Relaxed structures from a DFT study of a Ga vacancy near the interface of pseudomorphic Al0.5Ga0.5N on GaN(0001)

They can include metastable forms and reference structures, such as a clean host or a free molecule. Learned potentials proposed many of the starting structures, and made any amorphous part.

A periodic cell (Al40Ga119N160, charge +3), relaxed in r2SCAN:
319
Lattice="12.7344 0 0 0 11.0283 0 0 0 25.6158" pbc="T T T"
N 0.002 1.843 0.73
N 3.182 1.841 0.684
N 6.368 1.842 0.731
N 9.549 1.84 0.689
N 1.589 4.598 0.681
N 4.775 4.6 0.728
N 7.956 4.598 0.689
N 11.144 4.6 0.73
N 3.184 7.356 0.725
N 6.364 7.354 0.684
N 9.552 7.357 0.732
N 12.733 7.355 0.683
N 1.593 10.114 0.727
N 4.773 10.111 0.683
N 7.96 10.113 0.732
N 11.142 10.112 0.685
Ga 1.599 0.925 1.347
Ga 4.772 0.918 1.335
Ga 11.139 0.918 1.338
Ga 0.007 3.683 1.348
Ga 3.179 3.676 1.334
Ga 6.373 3.682 1.349
Ga 9.547 3.676 1.337
Ga 1.588 6.433 1.334
Ga 4.781 6.44 1.347
Ga 7.954 6.434 1.337
Ga 11.15 6.44 1.348
Ga 3.191 9.195 1.346
Ga 6.363 9.19 1.336
Ga 9.558 9.197 1.35
Ga 12.731 9.19 1.336
Ga 7.966 0.924 1.35
N 1.592 0.921 3.302
N 4.772 0.918 3.295
N 7.959 0.921 3.304
N 11.139 0.918 3.297
N -0.001 3.679 3.303
N 3.179 3.676 3.294
N 6.366 3.678 3.303
N 9.547 3.676 3.297
N 1.588 6.433 3.294
N 4.775 6.436 3.301
N 7.955 6.434 3.297
N 11.142 6.436 3.303
N 3.183 9.192 3.301
N 6.363 9.19 3.296
N 9.551 9.193 3.304
N 12.731 9.191 3.295
Ga 3.181 1.839 3.934
Ga 6.362 1.838 3.933
Ga 9.547 1.839 3.936
Ga 12.729 1.838 3.932
Ga 1.588 4.597 3.935
Ga 4.769 4.596 3.932
Ga 7.954 4.598 3.936
Ga 11.136 4.596 3.933
Ga 3.178 7.352 3.931
Ga 6.363 7.354 3.937
Ga 9.545 7.353 3.934
Ga 12.731 7.354 3.935
Ga 1.586 10.108 3.932
Ga 4.771 10.11 3.936
Ga 7.953 10.11 3.934
Ga 11.14 10.11 3.938
N 0.001 1.836 5.887
N 3.186 1.836 5.886
N 6.369 1.836 5.886
N 9.552 1.836 5.888
N 1.593 4.594 5.887
N 4.776 4.594 5.886
N 7.959 4.595 5.888
N 11.142 4.595 5.888
N 3.184 7.35 5.884
N 0.001 7.352 5.887
N 6.368 7.351 5.89
N 9.55 7.352 5.888
N 1.592 10.105 5.886
N 4.777 10.106 5.888
N 7.96 10.108 5.889
N 11.144 10.107 5.89
Ga 1.597 0.915 6.522
Ga 4.782 0.915 6.525
Ga 7.964 0.917 6.529
Ga 11.146 0.916 6.527
Ga 0.003 3.674 6.525
Ga 3.188 3.674 6.523
Ga 6.37 3.674 6.525
Ga 9.552 3.673 6.524
Ga 1.595 6.433 6.525
Ga 4.777 6.432 6.528
Ga 7.963 6.432 6.528
Ga 11.146 6.435 6.526
Ga 0.004 9.187 6.53
Ga 3.187 9.185 6.527
Ga 6.372 9.188 6.529
Ga 9.555 9.189 6.531
N 1.595 0.911 8.473
N 4.782 0.91 8.473
N 7.963 0.915 8.482
N 11.143 0.913 8.477
N 3.185 3.671 8.471
N 6.367 3.671 8.476
N 9.546 3.669 8.473
N 12.733 3.673 8.478
N 1.591 6.431 8.474
N 4.772 6.43 8.48
N 7.959 6.43 8.479
N 11.142 6.437 8.477
N -0.001 9.184 8.482
N 3.185 9.181 8.479
N 6.37 9.185 8.479
N 9.552 9.189 8.484
Ga 0 1.829 9.107
Ga 3.189 1.831 9.104
Ga 6.367 1.833 9.117
Ga 9.554 1.834 9.121
Ga 1.595 4.595 9.107
Ga 4.774 4.59 9.114
Ga 7.956 4.592 9.117
Ga 11.13 4.596 9.101
Ga 0.002 7.346 9.124
Ga 3.176 7.344 9.127
Ga 6.364 7.348 9.119
Ga 9.546 7.35 9.122
Ga 1.591 10.1 9.116
Ga 4.775 10.101 9.116
Ga 7.957 10.105 9.123
Ga 11.144 10.107 9.124
N 3.201 1.826 11.049
N 11.121 4.6 11.046
N 0.008 1.825 11.058
N 6.375 1.83 11.069
N 9.565 1.833 11.077
N 1.6 4.589 11.057
N 4.777 4.587 11.064
N 7.958 4.591 11.066
N 0.01 7.341 11.079
N 3.172 7.335 11.084
N 6.366 7.345 11.068
N 9.546 7.352 11.076
N 1.595 10.095 11.067
N 4.78 10.094 11.065
N 7.96 10.102 11.077
N 11.151 10.108 11.08
Ga 12.718 3.681 11.636
Ga 1.614 0.908 11.681
Ga 4.788 0.902 11.703
Ga 7.968 0.914 11.704
Ga 11.159 0.917 11.717
Ga 3.192 3.658 11.692
Ga 6.368 3.67 11.702
Ga 9.546 3.675 11.71
Ga 1.591 6.41 11.741
Ga 4.774 6.423 11.706
Ga 7.956 6.427 11.715
Ga 11.142 6.431 11.701
Ga 0.009 9.179 11.718
Ga 3.188 9.177 11.709
Ga 6.37 9.179 11.717
Ga 9.556 9.189 11.71
N 1.656 0.931 13.627
N 3.164 3.626 13.649
N 12.713 3.711 13.556
N 11.165 6.451 13.649
N 4.776 0.873 13.659
N 8.01 0.932 13.657
N 11.153 0.918 13.715
N 6.392 3.686 13.654
N 9.509 3.659 13.68
N 1.555 6.349 13.741
N 4.8 6.435 13.652
N 7.924 6.411 13.677
N 3.213 9.191 13.657
N 6.346 9.158 13.68
N 9.595 9.214 13.664
N 12.718 9.165 13.681
Al 3.231 1.809 14.247
Al 9.563 1.845 14.245
Ga 0.061 1.892 14.188
Al 1.559 4.486 14.199
Ga 6.379 1.83 14.263
Ga 4.763 4.585 14.262
Al 7.945 4.594 14.257
Ga 11.128 4.604 14.253
Al 0.001 7.335 14.293
Ga 3.167 7.325 14.311
Al 6.358 7.34 14.262
Ga 9.547 7.352 14.268
Ga 1.602 10.11 14.265
Al 4.784 10.086 14.261
Ga 7.963 10.105 14.273
Al 11.164 10.107 14.254
N 1.404 3.817 16.006
N 3.3 1.746 16.141
N 0.544 2.313 16.071
N 12.511 7.44 16.134
N 9.504 1.848 16.154
N 6.422 1.865 16.223
N 4.756 4.596 16.229
N 7.892 4.577 16.156
N 11.094 4.657 16.231
N 6.337 7.318 16.16
N 9.531 7.378 16.229
N 3.385 7.477 16.197
N 4.775 10.082 16.158
N 7.989 10.134 16.238
N 11.108 10.111 16.161
N 1.615 10.177 16.231
Ga 4.847 0.879 16.82
Al 7.93 0.922 16.805
Al 1.738 0.963 16.793
Ga 3.201 3.563 16.809
Al 6.346 3.677 16.799
Ga 9.488 3.703 16.824
Al 4.77 6.415 16.819
Ga 7.929 6.418 16.818
Al 11.098 6.472 16.823
Ga 0.025 9.189 16.824
Al 3.191 9.221 16.808
Ga 6.36 9.164 16.808
Al 9.528 9.173 16.803
Ga 10.857 0.784 16.905
Al 12.571 3.823 16.94
N 8 0.949 18.695
N 1.63 0.962 18.679
N 6.387 3.701 18.694
N 4.81 6.452 18.707
N 11.148 6.467 18.712
N 3.217 9.236 18.701
N 9.587 9.226 18.694
N 4.759 0.902 18.776
N 11.11 0.923 18.768
N 3.138 3.651 18.754
N 9.499 3.672 18.776
N 12.722 3.732 18.762
N 7.918 6.419 18.772
N 6.338 9.173 18.767
N 12.701 9.199 18.773
N 1.557 6.428 18.931
Al 3.193 1.835 19.346
Ga 0.026 1.859 19.343
Al 1.59 4.594 19.337
Ga 4.77 4.603 19.339
Al 7.929 4.604 19.348
Ga 3.188 7.371 19.302
Al 6.357 7.354 19.344
Al 12.712 7.369 19.312
Ga 1.601 10.129 19.339
Al 4.778 10.111 19.345
Ga 7.96 10.12 19.343
Ga 6.375 1.852 19.35
Al 9.521 1.866 19.366
Ga 11.1 4.638 19.394
Ga 9.536 7.371 19.352
Al 11.139 10.098 19.358
N 3.148 1.823 21.231
N 9.513 1.827 21.241
N 1.555 4.577 21.238
N 7.915 4.582 21.237
N 6.329 7.338 21.233
N 12.688 7.345 21.23
N 4.742 10.096 21.234
N 11.102 10.102 21.236
N 0.027 1.862 21.293
N 6.4 1.864 21.306
N 4.8 4.615 21.298
N 11.155 4.626 21.33
N 3.215 7.382 21.297
N 9.571 7.383 21.307
N 1.621 10.142 21.298
N 7.987 10.136 21.301
Al 1.596 0.931 21.872
Ga 4.769 0.918 21.87
Al 7.959 0.926 21.878
Ga 11.131 0.924 21.878
Ga 3.177 3.674 21.871
Al 6.365 3.685 21.875
Ga 9.525 3.68 21.889
Al 12.728 3.686 21.87
Ga 1.58 6.442 21.852
Al 4.777 6.441 21.862
Ga 7.942 6.436 21.875
Al 11.135 6.452 21.879
Al 3.188 9.204 21.863
Ga 6.356 9.19 21.87
Al 9.548 9.203 21.876
Ga 12.727 9.198 21.867
N 1.624 0.947 23.765
N 4.739 0.904 23.829
N 7.992 0.945 23.771
N 11.107 0.907 23.832
N 0.031 3.702 23.765
N 3.146 3.661 23.829
N 6.398 3.703 23.769
N 9.51 3.662 23.84
N 1.554 6.42 23.82
N 7.921 6.419 23.833
N 4.806 6.459 23.761
N 11.174 6.464 23.771
N 3.216 9.216 23.762
N 6.331 9.176 23.829
N 9.583 9.219 23.769
N 12.698 9.177 23.826
Ga 0.003 1.846 24.392
Al 3.179 1.84 24.398
Ga 6.368 1.846 24.391
Al 9.544 1.841 24.405
Al 1.585 4.602 24.393
Ga 4.776 4.604 24.388
Al 7.95 4.6 24.404
Ga 11.143 4.605 24.39
Ga 3.183 7.359 24.384
Al 6.361 7.356 24.397
Ga 9.55 7.363 24.393
Al 12.732 7.357 24.396
Ga 1.595 10.117 24.387
Al 4.771 10.112 24.396
Ga 7.96 10.117 24.393
Al 11.137 10.113 24.399

A periodic cell (Al40Ga119N160, charge +4, net moment 1 μB), relaxed in r2SCAN:
319
Lattice="12.7344 0 0 0 11.0283 0 0 0 25.6158" pbc="T T T"
N 6.364 1.848 0.734
N 9.546 1.846 0.692
N -0.001 1.853 0.73
N 3.177 1.851 0.684
N 1.586 4.607 0.681
N 4.77 4.605 0.729
N 7.953 4.602 0.691
N 11.143 4.605 0.728
N 3.178 7.361 0.728
N 6.359 7.36 0.688
N 9.551 7.361 0.733
N 12.733 7.358 0.682
N 1.589 10.12 0.732
N 4.768 10.118 0.687
N 7.956 10.118 0.734
N 11.14 10.117 0.689
Ga 4.765 0.926 1.345
Ga 11.137 0.925 1.347
Ga 3.173 3.684 1.348
Ga 9.545 3.682 1.346
Ga 7.951 6.439 1.345
Ga 6.359 9.196 1.346
Ga 12.727 9.194 1.347
Ga 1.595 0.934 1.357
Ga 7.962 0.93 1.359
Ga 0.004 3.69 1.36
Ga 6.369 3.688 1.358
Ga 1.583 6.438 1.35
Ga 4.777 6.444 1.358
Ga 11.148 6.444 1.358
Ga 3.186 9.201 1.357
Ga 9.555 9.202 1.357
N 1.593 0.927 3.311
N 4.77 0.924 3.302
N 7.961 0.925 3.309
N 11.143 0.923 3.304
N 0.003 3.683 3.312
N 3.178 3.681 3.304
N 6.367 3.683 3.31
N 9.551 3.681 3.304
N 1.589 6.435 3.306
N 4.774 6.438 3.311
N 7.958 6.437 3.301
N 11.147 6.438 3.311
N 3.184 9.194 3.308
N 6.365 9.194 3.301
N 9.553 9.196 3.308
N 12.732 9.191 3.303
Ga 3.181 1.845 3.948
Ga 6.364 1.841 3.937
Ga 9.55 1.843 3.943
Ga 12.731 1.844 3.946
Ga 4.77 4.598 3.943
Ga 7.958 4.601 3.941
Ga 11.141 4.599 3.946
Ga 0 7.356 3.949
Ga 3.178 7.356 3.945
Ga 6.366 7.357 3.941
Ga 9.548 7.357 3.939
Ga 1.588 10.113 3.938
Ga 4.773 10.114 3.941
Ga 7.956 10.113 3.939
Ga 11.141 10.114 3.943
Ga 1.59 4.6 3.952
N 0.004 1.842 5.906
N 3.188 1.841 5.905
N 6.374 1.836 5.891
N 9.557 1.837 5.897
N 1.597 4.595 5.911
N 4.777 4.592 5.901
N 7.967 4.595 5.895
N 11.152 4.593 5.905
N 0.009 7.35 5.906
N 3.185 7.35 5.902
N 6.375 7.352 5.893
N 9.558 7.352 5.894
N 1.596 10.109 5.893
N 4.781 10.108 5.893
N 7.966 10.107 5.894
N 11.149 10.108 5.897
Ga 1.598 0.915 6.53
Ga 4.786 0.917 6.524
Ga 7.967 0.916 6.528
Ga 11.148 0.915 6.531
Ga 0.009 3.676 6.547
Ga 3.188 3.676 6.543
Ga 6.378 3.673 6.523
Ga 9.558 3.673 6.529
Ga 1.6 6.429 6.544
Ga 4.786 6.434 6.524
Ga 7.969 6.433 6.528
Ga 11.148 6.433 6.53
Ga 0.008 9.191 6.53
Ga 3.19 9.192 6.527
Ga 6.377 9.189 6.526
Ga 9.559 9.188 6.532
N 1.599 0.907 8.49
N 4.789 0.913 8.479
N 7.97 0.913 8.486
N 11.15 0.908 8.489
N 0.015 3.674 8.526
N 3.186 3.674 8.517
N 6.381 3.668 8.48
N 9.562 3.668 8.486
N 1.602 6.421 8.518
N 4.791 6.431 8.48
N 7.974 6.429 8.484
N 11.15 6.429 8.49
N 0.009 9.186 8.486
N 3.192 9.191 8.484
N 6.379 9.186 8.48
N 9.563 9.184 8.492
Ga 0.005 1.817 9.111
Ga 3.196 1.816 9.1
Ga 6.378 1.831 9.111
Ga 9.559 1.83 9.114
Ga 1.603 4.592 9.148
Ga 4.799 4.596 9.098
Ga 7.971 4.592 9.107
Ga 11.138 4.597 9.114
Ga 9.559 7.347 9.123
Ga 0 7.354 9.109
Ga 3.207 7.356 9.102
Ga 6.384 7.351 9.11
Ga 1.597 10.096 9.123
Ga 4.79 10.104 9.109
Ga 7.968 10.103 9.116
Ga 11.153 10.099 9.122
N 0.004 1.804 11.08
N 3.201 1.802 11.062
N 6.38 1.828 11.073
N 9.567 1.827 11.076
N 4.81 4.594 11.06
N 7.978 4.591 11.067
N 11.135 4.597 11.086
N 6.391 7.347 11.066
N 9.571 7.339 11.091
N 0.003 7.354 11.073
N 3.218 7.361 11.06
N 1.595 10.089 11.091
N 4.798 10.1 11.066
N 7.973 10.097 11.077
N 11.162 10.09 11.09
N 1.609 4.588 11.232
Ga 3.277 3.62 11.638
Ga 12.677 3.625 11.65
Ga 1.605 0.896 11.698
Ga 4.802 0.895 11.704
Ga 7.971 0.905 11.695
Ga 11.139 0.89 11.713
Ga 6.399 3.665 11.687
Ga 9.546 3.659 11.704
Ga 4.803 6.435 11.694
Ga 7.972 6.425 11.705
Ga 11.16 6.434 11.721
Ga 1.618 6.519 11.661
Ga 0.008 9.175 11.739
Ga 3.21 9.195 11.705
Ga 6.383 9.178 11.707
Ga 9.56 9.18 11.704
N 6.418 3.684 13.647
Al 1.625 4.59 13.601
N 4.832 6.441 13.64
N 1.632 0.922 13.664
N 4.758 0.896 13.677
N 8.001 0.924 13.655
N 11.127 0.87 13.693
N 3.197 3.635 13.659
N 9.533 3.639 13.68
N 0.028 3.671 13.667
N 1.606 6.421 13.665
N 7.953 6.406 13.677
N 11.218 6.441 13.707
N 12.729 9.109 13.747
N 3.23 9.206 13.65
N 6.35 9.164 13.679
N 9.598 9.195 13.664
Ga 0.011 1.807 14.248
Al 3.197 1.82 14.228
Al 9.559 1.815 14.247
Ga 4.811 4.604 14.228
Al 7.973 4.59 14.238
Ga 6.384 1.831 14.254
Ga 11.137 4.582 14.251
Al 0.073 7.282 14.303
Al 6.387 7.347 14.251
Ga 9.565 7.347 14.262
Ga 3.229 7.352 14.333
Ga 1.619 10.085 14.273
Al 4.791 10.1 14.25
Ga 7.97 10.098 14.266
Al 11.161 10.071 14.265
N 3.142 1.829 16.14
N 7.933 4.583 16.141
N 0.021 1.833 16.221
N 9.523 1.795 16.154
N 6.408 1.868 16.225
N 4.842 4.626 16.204
N 11.121 4.596 16.226
N 6.375 7.328 16.152
N 3.346 7.448 16.204
N 9.598 7.365 16.228
N 11.137 10.032 16.169
N 1.63 10.129 16.243
N 4.762 10.121 16.152
N 8 10.119 16.232
N 0.085 7.187 16.357
Ga 11.099 0.846 16.803
Al 1.595 0.916 16.805
Ga 4.815 0.892 16.794
Al 7.958 0.904 16.794
Ga 9.471 3.635 16.803
Al 6.417 3.683 16.787
Ga 7.954 6.432 16.796
Al 11.05 6.381 16.846
Al 4.775 6.479 16.761
Al 3.213 9.176 16.763
Ga 6.364 9.179 16.786
Al 9.549 9.179 16.805
Ga 3.492 3.524 16.869
Al 12.4 3.492 16.899
Ga 0.036 9.211 16.858
N 0.948 6.263 17.021
N 1.089 6.336 18.292
N 4.73 0.942 18.749
N 7.976 0.949 18.687
N 1.613 0.952 18.691
N 3.127 3.689 18.713
N 6.382 3.714 18.68
N 12.711 3.665 18.682
N 11.081 6.45 18.711
N 4.824 6.457 18.675
N 9.567 9.218 18.698
N 3.213 9.262 18.68
N 11.087 0.909 18.755
N 9.49 3.656 18.757
N 7.911 6.413 18.755
N 6.319 9.185 18.756
N 12.677 9.225 18.785
Al 1.529 4.544 19.244
Al 3.159 1.829 19.348
Al 9.519 1.838 19.346
Ga 6.373 1.863 19.343
Al 7.934 4.602 19.346
Al 6.393 7.371 19.334
Al 12.555 7.441 19.325
Ga 7.95 10.13 19.343
Al 4.79 10.165 19.334
Ga 12.718 1.799 19.369
Ga 4.798 4.629 19.359
Ga 11.079 4.61 19.379
Ga 9.491 7.381 19.366
Ga 3.465 7.543 19.386
Ga 1.59 10.135 19.363
Al 11.094 10.134 19.357
N 1.534 4.62 21.121
N 3.129 1.845 21.218
N 9.502 1.828 21.228
N 7.907 4.587 21.228
N 6.316 7.346 21.218
N 12.685 7.342 21.18
N 4.725 10.111 21.217
N 11.09 10.104 21.235
N 0.018 1.872 21.299
N 6.385 1.872 21.293
N 4.79 4.627 21.289
N 11.152 4.624 21.302
N 3.199 7.388 21.258
N 9.561 7.386 21.307
N 1.61 10.148 21.301
N 7.975 10.141 21.296
Ga 1.557 6.445 21.847
Al 1.584 0.943 21.886
Ga 4.757 0.937 21.879
Al 7.949 0.933 21.88
Ga 11.113 0.929 21.891
Ga 3.151 3.698 21.858
Al 6.362 3.687 21.882
Ga 9.517 3.675 21.889
Al 12.724 3.699 21.858
Al 4.784 6.441 21.884
Ga 7.934 6.437 21.888
Al 11.124 6.449 21.877
Al 3.175 9.235 21.886
Ga 6.347 9.203 21.878
Al 9.536 9.21 21.887
Ga 12.709 9.207 21.877
N 0.035 3.717 23.743
N 4.728 0.914 23.824
N 11.101 0.914 23.833
N 1.619 0.954 23.766
N 7.984 0.953 23.767
N 3.131 3.676 23.804
N 6.39 3.711 23.765
N 9.507 3.669 23.832
N 1.549 6.427 23.791
N 7.913 6.425 23.832
N 4.798 6.469 23.759
N 11.173 6.469 23.758
N 3.21 9.221 23.761
N 6.321 9.183 23.826
N 9.576 9.225 23.771
N 12.692 9.18 23.82
Al 9.537 1.848 24.414
Al 3.17 1.853 24.405
Ga 6.363 1.853 24.404
Ga 12.732 1.859 24.4
Al 1.579 4.61 24.404
Ga 4.768 4.609 24.399
Al 7.945 4.605 24.414
Ga 11.142 4.611 24.397
Ga 3.177 7.367 24.4
Al 6.355 7.365 24.411
Ga 9.547 7.369 24.402
Al 12.723 7.362 24.404
Ga 1.586 10.126 24.403
Al 4.765 10.122 24.409
Ga 7.954 10.126 24.404
Al 11.13 10.12 24.411

A periodic cell (Al40Ga119N160, charge +3), relaxed in r2SCAN:
319
Lattice="12.7344 0 0 0 11.0283 0 0 0 25.6158" pbc="T T T"
N 0.007 1.832 0.734
N 3.186 1.83 0.687
N 6.374 1.83 0.734
N 9.556 1.827 0.691
N 1.595 4.589 0.681
N 4.781 4.588 0.732
N 7.964 4.585 0.691
N 11.152 4.589 0.728
N 0.007 7.34 0.681
N 3.188 7.343 0.729
N 6.371 7.342 0.688
N 9.562 7.343 0.73
N 1.597 10.099 0.731
N 4.777 10.098 0.688
N 7.968 10.1 0.735
N 11.151 10.096 0.686
Ga 4.775 0.908 1.35
Ga 1.603 0.913 1.362
Ga 7.97 0.914 1.363
Ga 11.143 0.905 1.351
Ga 0.011 3.673 1.363
Ga 3.181 3.666 1.35
Ga 6.378 3.671 1.362
Ga 9.553 3.665 1.351
Ga 1.591 6.421 1.355
Ga 4.786 6.428 1.362
Ga 7.961 6.422 1.351
Ga 11.156 6.428 1.363
Ga 0.001 9.175 1.354
Ga 3.193 9.184 1.364
Ga 6.367 9.179 1.351
Ga 9.564 9.184 1.363
N 1.597 0.916 3.311
N 4.777 0.917 3.302
N 7.965 0.918 3.312
N 11.146 0.913 3.306
N 0.006 3.677 3.313
N 3.183 3.674 3.304
N 6.373 3.675 3.31
N 9.556 3.674 3.306
N 1.593 6.431 3.308
N 4.779 6.433 3.311
N 7.963 6.431 3.305
N 11.151 6.433 3.314
N 0.003 9.184 3.308
N 3.187 9.188 3.314
N 6.369 9.188 3.303
N 9.559 9.188 3.314
Ga 0.003 1.836 3.937
Ga 3.188 1.837 3.94
Ga 6.37 1.836 3.938
Ga 9.556 1.837 3.941
Ga 1.597 4.595 3.947
Ga 4.778 4.593 3.936
Ga 7.963 4.593 3.94
Ga 11.146 4.595 3.943
Ga 3.186 7.349 3.943
Ga 9.556 7.349 3.942
Ga 6.372 7.352 3.939
Ga 1.593 10.107 3.943
Ga 4.78 10.109 3.939
Ga 7.962 10.107 3.936
Ga 11.149 10.107 3.947
Ga 0.005 7.35 3.95
N 0.003 1.844 5.896
N 3.186 1.843 5.897
N 6.368 1.842 5.896
N 9.554 1.842 5.899
N 1.594 4.604 5.908
N 4.777 4.598 5.894
N 7.96 4.598 5.898
N 11.145 4.603 5.907
N 0.003 7.356 5.914
N 3.183 7.354 5.905
N 6.37 7.357 5.896
N 9.557 7.353 5.906
N 1.59 10.113 5.907
N 4.779 10.116 5.896
N 7.961 10.113 5.894
N 11.149 10.112 5.909
Ga 1.594 0.929 6.524
Ga 4.777 0.925 6.523
Ga 7.959 0.923 6.521
Ga 11.146 0.928 6.522
Ga 0.002 3.679 6.524
Ga 3.189 3.681 6.522
Ga 6.367 3.68 6.524
Ga 9.55 3.68 6.523
Ga 1.592 6.44 6.538
Ga 4.78 6.435 6.52
Ga 7.959 6.436 6.52
Ga 11.147 6.439 6.539
Ga 0.003 9.192 6.538
Ga 3.189 9.197 6.52
Ga 6.369 9.195 6.52
Ga 9.549 9.196 6.52
N 1.593 0.938 8.491
N 4.774 0.933 8.486
N 7.956 0.929 8.486
N 11.144 0.935 8.486
N 0.001 3.684 8.491
N 3.186 3.688 8.484
N 6.364 3.687 8.489
N 9.548 3.686 8.487
N 1.587 6.447 8.521
N 4.779 6.439 8.483
N 7.957 6.441 8.482
N 11.151 6.445 8.528
N 0.002 9.194 8.523
N 3.189 9.205 8.483
N 6.367 9.2 8.481
N 9.547 9.201 8.486
Ga 0 1.849 9.115
Ga 6.365 1.849 9.11
Ga 9.546 1.848 9.103
Ga 3.19 1.856 9.113
Ga 1.596 4.593 9.101
Ga 4.773 4.604 9.115
Ga 7.955 4.605 9.105
Ga 11.141 4.588 9.105
Ga 0.004 7.363 9.14
Ga 3.2 7.37 9.096
Ga 6.367 7.365 9.103
Ga 9.536 7.367 9.098
Ga 1.608 10.131 9.096
Ga 4.782 10.126 9.106
Ga 7.952 10.121 9.106
Ga 11.13 10.13 9.092
N 3.191 1.87 11.085
N 6.362 1.853 11.077
N 9.542 1.85 11.07
N 12.731 1.86 11.093
N 1.596 4.594 11.071
N 4.763 4.609 11.088
N 7.954 4.611 11.072
N 11.137 4.581 11.084
N 3.208 7.379 11.059
N 6.368 7.373 11.066
N 9.527 7.371 11.071
N 1.611 10.147 11.065
N 4.781 10.133 11.069
N 7.952 10.121 11.074
N 11.123 10.144 11.062
N 0.005 7.371 11.249
Ga 11.067 6.404 11.64
Ga 0.001 9.304 11.633
Ga 4.775 0.937 11.708
Ga 7.948 0.93 11.689
Ga 1.605 0.956 11.694
Ga 11.13 0.951 11.698
Ga 0.01 3.693 11.714
Ga 3.183 3.694 11.732
Ga 6.359 3.689 11.694
Ga 9.526 3.675 11.698
Ga 1.685 6.409 11.657
Ga 7.935 6.443 11.699
Ga 4.79 6.451 11.701
Ga 3.2 9.213 11.693
Ga 6.36 9.206 11.702
Ga 9.538 9.211 11.686
N 4.807 6.47 13.648
Al 0.013 7.382 13.568
N 3.216 9.239 13.642
N 4.732 0.937 13.685
N 7.981 0.946 13.652
N 11.111 0.919 13.681
N 1.625 0.97 13.66
N 0.043 3.733 13.706
N 3.111 3.716 13.741
N 6.385 3.711 13.658
N 9.51 3.665 13.679
N 1.59 6.45 13.663
N 7.926 6.428 13.677
N 11.156 6.451 13.659
N 6.331 9.191 13.678
N 9.583 9.22 13.654
N 12.71 9.224 13.66
Al 9.537 1.841 14.236
Al 7.945 4.606 14.241
Ga 11.125 4.591 14.244
Al 6.359 7.371 14.247
Ga 9.537 7.37 14.236
Ga 1.619 10.139 14.229
Al 11.137 10.124 14.222
Ga 0.003 1.853 14.252
Al 3.18 1.882 14.26
Ga 6.363 1.857 14.262
Ga 4.774 4.63 14.268
Al 1.569 4.694 14.297
Ga 3.203 7.394 14.337
Al 4.775 10.139 14.252
Ga 7.949 10.122 14.258
N 9.503 1.794 16.141
N 7.918 4.578 16.149
N 6.359 7.344 16.148
N 11.114 10.077 16.136
N 0.03 1.852 16.227
N 3.144 1.888 16.165
N 6.404 1.872 16.229
N 4.803 4.636 16.239
N 11.13 4.557 16.223
N 9.586 7.365 16.209
N 3.329 7.454 16.209
N 4.754 10.148 16.154
N 7.998 10.117 16.225
N 1.655 10.173 16.207
N 1.484 4.744 16.353
Ga 4.78 0.945 16.794
Al 7.943 0.903 16.791
Ga 11.105 0.939 16.796
Al 1.63 0.977 16.798
Ga 9.468 3.609 16.801
Al 12.644 3.617 16.841
Al 6.362 3.684 16.794
Ga 7.902 6.421 16.792
Al 4.761 6.477 16.759
Al 3.225 9.177 16.76
Ga 6.35 9.194 16.782
Al 9.543 9.182 16.796
Ga 3.228 3.708 16.854
Al 10.834 6.225 16.891
Ga 0.028 9.539 16.867
N 1.113 5.956 17.02
N 1.248 6.039 18.29
N 1.63 0.912 18.689
N 7.991 0.921 18.683
N 11.1 0.851 18.746
N 12.717 3.598 18.706
N 6.404 3.69 18.688
N 4.845 6.428 18.678
N 7.94 6.389 18.749
N 11.128 6.409 18.677
N 12.716 9.132 18.709
N 3.236 9.231 18.676
N 9.583 9.182 18.681
N 4.758 0.902 18.754
N 3.182 3.613 18.781
N 9.506 3.623 18.754
N 6.34 9.155 18.752
Al 12.661 7.319 19.243
Ga 6.386 1.84 19.343
Al 9.534 1.801 19.345
Al 1.577 4.391 19.323
Al 7.95 4.569 19.346
Al 6.411 7.34 19.335
Al 4.816 10.137 19.333
Ga 7.963 10.105 19.339
Al 11.105 10.077 19.347
Al 3.201 1.792 19.353
Ga 12.724 1.759 19.364
Ga 11.125 4.525 19.377
Ga 4.804 4.578 19.362
Ga 9.521 7.355 19.366
Ga 3.492 7.509 19.389
Ga 1.635 10.104 19.362
N 12.727 7.289 21.118
N 3.149 1.793 21.229
N 9.524 1.792 21.224
N 1.555 4.556 21.176
N 7.93 4.556 21.226
N 6.341 7.314 21.216
N 4.747 10.072 21.215
N 11.12 10.055 21.214
N 0.033 1.825 21.299
N 6.406 1.839 21.294
N 4.814 4.594 21.3
N 11.174 4.587 21.297
N 3.221 7.351 21.258
N 9.592 7.351 21.295
N 1.626 10.103 21.288
N 7.999 10.107 21.289
Ga 1.585 6.396 21.849
Al 1.601 0.903 21.89
Ga 4.778 0.9 21.886
Al 7.968 0.902 21.881
Ga 11.134 0.887 21.891
Ga 3.185 3.648 21.878
Ga 9.536 3.642 21.891
Al 0.004 3.651 21.878
Al 6.382 3.657 21.886
Al 4.808 6.404 21.888
Ga 7.957 6.403 21.89
Al 11.158 6.412 21.86
Ga 0 9.15 21.862
Al 3.197 9.196 21.888
Ga 6.369 9.169 21.881
Al 9.559 9.175 21.884
N 11.196 6.442 23.741
N 1.633 0.92 23.767
N 4.747 0.884 23.827
N 8.002 0.925 23.764
N 11.115 0.879 23.829
N 3.151 3.643 23.817
N 9.524 3.641 23.83
N 0.046 3.681 23.755
N 6.409 3.684 23.767
N 1.566 6.398 23.789
N 4.816 6.443 23.76
N 7.933 6.399 23.828
N 12.708 9.143 23.803
N 3.226 9.193 23.758
N 6.34 9.157 23.824
N 9.594 9.196 23.762
Ga 0.011 1.825 24.411
Al 3.185 1.821 24.415
Ga 6.38 1.827 24.411
Al 9.553 1.819 24.419
Al 1.594 4.579 24.409
Ga 4.787 4.582 24.409
Al 7.962 4.579 24.42
Ga 11.157 4.585 24.403
Al 0.006 7.332 24.41
Ga 3.194 7.34 24.407
Al 6.373 7.34 24.417
Ga 9.569 7.341 24.405
Ga 1.601 10.094 24.408
Al 4.781 10.094 24.416
Ga 7.972 10.099 24.41
Al 11.147 10.087 24.413
